Calculated properties

Experiment gives TaP (NbAs type, I41md) a density of 10.9 g/cm³. With r2SCAN meta-GGA, we obtain for TaP [Fm-3m] (nonmagnetic calculation) a ρ of 10.97 g/cc, a crystal binding energy relative to isolated atoms of 6.15 eV atom⁻¹ and a N(EF) of 0.651 per eV per atom. With r2SCAN meta-GGA, we obtain for NaLuRhH6 [F-43m] a ρ of 6.24 g/cc, a ΔE vs. competing phases of 22 meV atom⁻¹, a crystal binding energy relative to isolated atoms of 3.25 eV atom⁻¹ and a N(EF) of 0.15 per eV per atom. With r2SCAN meta-GGA, we obtain for PdAs [Fm-3m] a ρ of 8.61 g/cc, a ΔE vs. competing phases of 245 meV atom⁻¹, a crystal binding energy relative to isolated atoms of 3.60 eV atom⁻¹ and a N(EF) of 0.52 per eV per atom. With r2SCAN+rVV10, we obtain for VTl2CsO4 [I-42m] a ρ of 6.72 g/cc and a crystal binding energy relative to isolated atoms of 4.62 eV atom⁻¹. Calculations on Pt3Rb2Se4 [Fmmm] with r2SCAN+rVV10 yield a ρ of 7.41 g/cc, a ΔE vs. competing phases of 14 meV atom⁻¹ and a crystal binding energy relative to isolated atoms of 4.19 eV atom⁻¹. Calculations on Tl4SrV2O8 [Pnnm] with r2SCAN+rVV10 yield a ρ of 6.98 g/cc, a ΔE vs. competing phases of 54 meV atom⁻¹ and a crystal binding energy relative to isolated atoms of 5.01 eV atom⁻¹. With r2SCAN meta-GGA, we obtain for LiRbIBr [Cmcm] a ρ of 3.53 g/cc, a ΔE vs. competing phases of 4 meV atom⁻¹ and a crystal binding energy relative to isolated atoms of 2.96 eV atom⁻¹. Calculations on OsSiTe [P2/m] with r2SCAN meta-GGA yield a ρ of 9.99 g/cc, a ΔE vs. competing phases of 506 meV atom⁻¹, a crystal binding energy relative to isolated atoms of 4.83 eV atom⁻¹ and a N(EF) of 0.41 per eV per atom. Calculations on Ga2CaBr5Cl [P1] with r2SCAN+rVV10 yield a ρ of 3.62 g/cc, a ΔE vs. competing phases of 25 meV atom⁻¹ and a crystal binding energy relative to isolated atoms of 3.28 eV atom⁻¹. Calculations on FeCa3As3 [Pnma] with r2SCAN meta-GGA yield a ρ of 3.95 g/cc, a ΔE vs. competing phases of 16 meV atom⁻¹ and a crystal binding energy relative to isolated atoms of 3.88 eV atom⁻¹. Experimentally, SnPbS2 (teallite, Pnma) has a density of 6.501 g/cm³. With r2SCAN+rVV10, we obtain for SnPbS2 [P21/m] a ρ of 6.39 g/cc, a ΔE vs. competing phases of 15 meV atom⁻¹ and a crystal binding energy relative to isolated atoms of 3.76 eV atom⁻¹. Calculations on Bi2YLi3Se2S4 [C2/m] with r2SCAN+D4 yield a ρ of 5.15 g/cc and a ΔE vs. competing phases of 13 meV atom⁻¹.